Simulation summary

According to HISS, an As dangling bond (backed by one As, one Ga and one In) with O in place of the As near the interface of Al2O3 on As-terminated In0.5Ga0.5As(001) (in the In0.5Ga0.5As layer, 1.3 Å from its lower arsenic-terminated (001) boundary with Al2O3 (interface 2)) (remark: one site in one model; the defect moves or rebonds away from this site; the same calculation in HSE06 missed its lab check) has a (0/-1) charge transition level above the VBM of In0.5Ga0.5As of 0.18 eV and a (-1/-2) charge transition level above the VBM of In0.5Ga0.5As of 0.77 eV.